Computed values

rev-vdW-DF2//r2SCAN+rVV10 predicts that the reaction HfCl4 → HfCl3* + Cl* at a full inhibitor layer of hexafluoroacetylacetone (enol) (bound by Hhfac + OH* → C5HO2F6* + H2O; 2.5 per nm²), less one molecule per cell, on amorphous HfO2 with 6.7×10¹⁴ OH/cm² (1.19 nm² cell) (remark: not checked against measurements; one patch of a glass that a learned potential made; the reference layer relaxed to a lower form) has an apparent barrier (transition state vs. separated reactants) of -0.69 eV, an activation energy from the adsorbed state of 0.37 eV, an E_TS(inhibited) − E_TS(uninhibited), each at its best site of 1.07 eV and an energy of the adsorbed products relative to the separated reactants of -1.43 eV.
RPBE//r2SCAN+rVV10 gives the reaction MoO2(acac)2 → MoO2(acac)* + acac* (MoO2(acac)2 = bis(acetylacetonato)dioxomolybdenum) on bare TiN(100) (1.78 nm² cell) (remark: r2SCAN+rVV10 missed its lab check on barriers; a higher saddle may lie on the way; the saddle may be that of another motion) an apparent barrier (transition state vs. separated reactants) of -1.26 eV.
rev-vdW-DF2//r2SCAN+rVV10 predicts that the reaction [C3H5O]* + Hf(NMe2)4 → NMe2* + [C3H5O]Hf(NMe2)3 (Hf(NMe2)4 = tetrakis(dimethylamido)hafnium) at a full inhibitor layer of acetone (bound by acetone → C3H5O* + ½ H2; 4.7 per nm²) on clean W(110) (1.48 nm² cell) (remark: not checked against measurements) has an apparent barrier (transition state vs. separated reactants) of 1.40 eV, an activation energy from the adsorbed state of 2.06 eV, an energy of the adsorbed products relative to the separated reactants of -0.05 eV and an E(separated products) − E(separated reactants) of 0.75 eV.